Computed values

At the DFT-PBEsol level, elpasolite Cs2NaLuBr6 shows a formation energy of -1.95 eV/atom.